First-principles data

compound; case; functional; remark; NQCC C_Q for ¹⁷O [MHz]; η (EFG)
amorphous InGaZnO4 with a low mass density of 5.53 g cm⁻³; O atom (bonded to 1 In, 1 Ga and 1 Zn at 1.85 to 2.06 Å), defect-free, quenched sample 8; DFT-r2SCAN; "such values missed their lab check; a learned potential made the glass"; 4.99; 0.61